Calculated properties

Q: What does r²SCAN give for CuFeSe2 (P-42m)?
A: The maximum local spin moment is 3.439 μ_B.

Task: estimate the r²SCAN result for tetragonal K2NiO2(110) surface (I4/mmm) (slab thickness = 11.1 Å).
Answer: maximum local spin moment 1.331 μ_B

Task: estimate the r2SCAN+rVV10 result for triclinic CrGaSe3 (P-1).
Answer: maximum local spin moment 3.044 μ_B

Task: estimate the r²SCAN result for a neutral H vacancy (site 3 of 4) in monoclinic ZnN2H4Te (P21) (supercell of 32 atoms) (remark: doubtful: differences from other cells or methods may come from unequal k-meshes, smearings or other settings).
Answer: maximum local spin moment 0.266 μ_B